Calculated properties

Formula  Symmetry  System  Theory  Ionisation energy [eV]
HfGeTe4 (110) surface  Cmc21  3.8 Å thin film  DFT-PBE  5.03
Si2CGe  Cm  (010) surface, 8.6 Å film  DFT-PBE  4.88
BiSbSe3  R3m  sheet, N = 2 layers  DFT (LDA)  5.67
GaAlO3 (0001) surface  R-3  8.9 Å thin film  WC  6.67